DFT results

CHCHCHC(ads) → CCHCHC(ads) + H(ads) on the Ru(10-11) surface by harmonic transition-state theory on optB88-vdW//rev-vdW-DF2 (remark: the same calculation in rev-vdW-DF2 missed its lab check on barriers) -> lg(k_fwd/s⁻¹) at 200 °C 9.4, lg(k_fwd/s⁻¹) at 300 °C 10.1, lg(k_fwd/s⁻¹) at 400 °C 10.6, log10 of the reverse rate constant in s⁻¹ at 300 °C, per site at unit coverages 6.1